DFT results

rhombohedral LaAlO3 (R-3c), Er on La's site / DFT-HSE06 (remark: this charge state isn't settled) / shortest Er–O bond length, q = +2 2.31 Å / Er displacement from the ideal lattice site, charge state +2 0.34 Å / shortest Er–O bond length, q = 0 2.36 Å / Er displacement from the ideal lattice site, charge state 0 0.07 Å